We ran PBEsol at r2SCAN's lattice on the (Fᵢ + B_C) complex in 4H-silicon carbide (4H polytype, charge +2, Cs symmetry, local vibrational mode: the 2nd highest of 2, an asymmetric Si-B-Si stretch) and found that its harmonic wavenumber is 998 cm-1.

When the band of the bend of SiH bonded to two Ge and Si (4 modes per cell) at the reacting site before the step H* + H* → H2(g) (at the two atoms of one dimer (Si-H and Si-H)) on otherwise clean Si0.25Ge0.75(001)-2×1 (2.5 nm² supercell) is calculated with GGA-PBEsol, the harmonic wavenumber (intensity-weighted mean) is 578 cm-1.

When the band of the O-H stretch of OH bonded to Ga (one mode per cell) at the reacting site before the step O-H* + O-Si(SiCl3)Cl2* → (O)2Si(SiCl3)Cl* + HCl (earlier: Si2Cl6 binds at O-H and loses Cl as HCl; SiCl3 = trichlorosilyl) on amorphous InGaZnO4 with 6.9 OH per nm² (1.2 nm² cell) is calculated with GGA-PBEsol (remark: such values missed their lab check in r2SCAN+rVV10; one small patch, and a learned potential made the glass), the harmonic wavenumber is 3694 cm-1.

When the (P_N + Ge_Ga) complex in wurtzite gallium nitride (P6₃mc, no. 186) (charge +1, Cs symmetry, local vibrational mode: the 2nd highest of 3, in a phonon gap) is calculated with r²SCAN (remark: its lab check passed, but had no case like this), the harmonic wavenumber is 470 cm-1.

When the band of the Mo-F stretch of F bonded to Mo (one mode per cell) at the reacting site after the step MoF6 → MoF5* + F* on clean Rh(111) (1.0 nm² supercell) is calculated with GGA-PBEsol (remark: such values missed their lab check in r2SCAN+rVV10; the product may have lower forms), the harmonic wavenumber is 666 cm-1.

When a loss peak (mostly the Si-H stretch of SiH bonded to three Si) in the infrared difference spectrum (after less before, reacting groups only, field normal to the surface, 20 cm-1 line width) of the step Si-H* + Hf(OMe)4 → Si-Hf(OMe)3* + MeOH on H-terminated Si(100)-(2×1) (one H per dimer atom) (1.2 nm² supercell) is calculated with r2SCAN+rVV10 (remark: the product may have lower forms), the harmonic wavenumber is 2161 cm-1.

When F on O's site next to Ti on Hf's site in HfSiO4 (I41/amd) (charge 0, Cs symmetry, local vibrational mode: the only one, mainly a stretch of Si-F, in a phonon gap) is calculated with HSE06 at r2SCAN's lattice (remark: its lab check passed, but had no case like this), the harmonic wavenumber is 757 cm-1.

We ran RPBE at r2SCAN's lattice on O on P's site next to O on P's site in zinc-blende InP (F-43m) (charge 0, C2v symmetry, local vibrational mode: the highest of 5, shared by the defect's O and O) and found that its harmonic wavenumber (64-site cell, one k-point) is 389 cm-1.

When Be on Ga's site next to a vacancy of As in CuAu-I ordered InGaAs2 (P-4m2) (In and Ga in alternate (001) planes (the real alloy is mostly random), charge +2, Cs symmetry, local vibrational mode: the 2nd highest of 3) is calculated with r²SCAN, the harmonic wavenumber is 526 cm-1 and the harmonic wavenumber (64-site cell, one k-point) is 521 cm-1.

We ran rev-vdW-DF2 on the band of the bend of OH bonded to two Hf (the higher in wavenumber of 2 such; one mode per cell) at the reacting site before the step N-H* + SiMe3(NMe2) → N-SiMe3* + HNMe2 on aminated m-HfO₂(001) (bridging NH₂: 3.8 nm⁻², bridging OH: 3.8 nm⁻²) (1.1 nm² supercell) (remark: such values missed their lab check in r2SCAN+rVV10) and found that its harmonic wavenumber is 1197 cm-1.

We ran r²SCAN on P on Te's site next to interstitial H in ZnTe (F-43m) (charge 0, C3v symmetry, local vibrational mode: the 7th highest of 7 found about its light atoms, mostly of atoms other than the defect's H and P, in a phonon gap) (remark: its lab check passed, but had no case like this; the defect has a further local mode, which wasn't calculated) and found that its harmonic wavenumber is 153 cm-1.

When the band of the Mo-N stretch of N bonded to Mo and Si (mixed with the twist of NH2 bonded to two Si; Si-N stretch of N bonded to Mo and Si; one mode per cell) at the reacting site after the step N-MoF5* + N2H4 → N-MoF4(NHNH2)* + HF (earlier: MoF6 binds at N-H and loses F as HF; one surface proton had also moved) on β-Si₃N₄(0001) with surface densities of 6.0 nm⁻² for NH₂ and 6.0 nm⁻² for NH (1.5 nm² supercell) is calculated with GGA-PBEsol (remark: such values missed their lab check in r2SCAN+rVV10; the product may have lower forms), the harmonic wavenumber is 1066 cm-1.

We ran PBEsol at r2SCAN's lattice on the point defect Hᵢ in sphalerite zinc selenide (charge -1, C2v symmetry, local vibrational mode: the 3rd highest of 3, a bend or wag of H across its bonds to Zn and Zn) (remark: the structure may be metastable in r2SCAN) and found that its harmonic wavenumber (64-site cell, one k-point) is 707 cm-1.

When the (Nᵢ + Ge_Al) complex in w-aluminum nitride (charge +1, Cs symmetry, local vibrational mode: the only one, mainly a stretch of N-N) is calculated with RPBE at r2SCAN's lattice, the harmonic wavenumber is 1251 cm-1.

When the band of the Si-O stretch of OH bonded to Si (mixed with the bend of OH bonded to Ge; motion of the slab's own bonds; 4 modes per cell) at the reacting site before the step Ge-O-H* + Hf(NMe2)4 → Ge-O-Hf(NMe2)3* + HNMe2 (earlier: GeCl4 binds at O-H and loses Cl as HCl, then H2O replaces the grafted group's Cl with OH, releasing HCl (three times)) on (101) surface of α-cristobalite SiO₂ with 4.9 Q³ silanols/nm² (1.6 nm² supercell) is calculated with rev-vdW-DF2 (remark: such values missed their lab check in r2SCAN+rVV10), the harmonic wavenumber (intensity-weighted mean) is 899 cm-1.

When N on P's site next to interstitial H in zinc-blende GaP (F-43m) (charge -1, C2v symmetry, local vibrational mode: the 2nd highest of 6) is calculated with HSE06 at r2SCAN's lattice (remark: the cell may be too small), the harmonic wavenumber (64-site cell, one k-point) is 1152 cm-1.

We ran GGA-PBEsol on the band of the rock of CH3 bonded to Si (mixed with the wag of SiH2 bonded to C and Ge; 2 modes per cell) at the reacting site after the step SiH3CH3(g) → SiH2CH3* + H* (at the two atoms of one dimer (bare Ge and bare Ge)) on (2×1) reconstruction of clean Ge(001) (2.6 nm² supercell) (remark: the product may have lower forms) and found that its harmonic wavenumber (intensity-weighted mean) is 818 cm-1.

When the (N_O + F_O) complex in tetragonal rutile tin dioxide (charge 0, C2v symmetry, local vibrational mode: the 3rd highest of 3, in a phonon gap) is calculated with HSE06 at r2SCAN's lattice (remark: its lab check passed, but had no case like this), the harmonic wavenumber is 414 cm-1.

When the band of the antisymmetric C-H stretch of CH3 bonded to Si (6 modes per cell) at the reacting site after the step SiMe3(NMe2) → SiMe3* + NMe2* on Ru(0001) covered by a quarter monolayer of hcp-hollow O in a (2×2) structure (1.0 nm² supercell) is calculated with r2SCAN+rVV10 (remark: such values missed their lab check in r2SCAN+rVV10; the product may have lower forms), the harmonic wavenumber (intensity-weighted mean) is 3090 cm-1, the anharmonic wavenumber (Morse estimate) is 2962 cm-1 and the harmonic wavenumber with D in place of H is 2285 cm-1.

We ran rev-vdW-DF2 on the band of the symmetric Cu-O stretch of O bonded to two Cu and Mo (one mode per cell) at the reacting site after the step MoO2Cl2 → MoO2Cl* + Cl* on clean Cu(110) (1.1 nm² supercell) (remark: such values missed their lab check in r2SCAN+rVV10; the product may have lower forms) and found that its harmonic wavenumber is 294 cm-1.

When the band of the antisymmetric N-C stretch of CH3 bonded to N (mixed with the rock of CH3 bonded to N; one mode per cell) at the reacting site before the step NMe2* → NMe* + CH3* (earlier: NMe2 is adsorbed alone) on clean Mo(110) (1.1 nm² supercell) is calculated with GGA-PBEsol (remark: such values missed their lab check in r2SCAN+rVV10), the harmonic wavenumber is 1100 cm-1.

When the (O_As + Mg_Ga) complex in zinc-blende gallium arsenide (charge -2, Cs symmetry, local vibrational mode: the 2nd highest of 3, shared by the defect's O and Mg) is calculated with RPBE at r2SCAN's lattice, the harmonic wavenumber (64-site cell, one k-point) is 485 cm-1.

We ran r2SCAN+rVV10 on a gain peak (mostly the C-O stretch of CO bonded to Ru) in the infrared difference spectrum (after less before, reacting groups only, field normal to the surface, 20 cm-1 line width) of the step Ru(dmbd)(CO)3 → Ru(dmbd)(CO)2* + CO (dmbd = 2,3-dimethylbutadiene) on hydroxylated α-Al₂O₃(0001) with a bridging OH density of 15.3 nm⁻² (1.4 nm² supercell) (remark: such values missed their lab check in r2SCAN+rVV10; the product may have lower forms) and found that its harmonic wavenumber is 2034 cm-1.

We ran GGA-PBEsol on the band of the O-H stretch of OH bonded to Si (2 modes per cell) at the reacting site before the step O-H* + Hf(NMe2)4 → O-Hf(NMe2)3* + HNMe2 on Si₀.₅Ge₀.₅(100) with OH on the Si atom and H on the Ge atom of every dimer, alternating sides along the row (1.2 nm² supercell) (remark: one random arrangement of the alloy) and found that its harmonic wavenumber (intensity-weighted mean) is 3694 cm-1.